Simulation summary

compound, symmetry, functional, "near-Fermi-level density of states (DOS, window half-width ≈ 0.2 eV) [states/eV per atom]"
Nb2Se3, #11, r²SCAN, 0.465